Calculated properties

Ti2FeSb3 [No. 194] by DFT-r2SCAN => calculated band gap 0.0 eV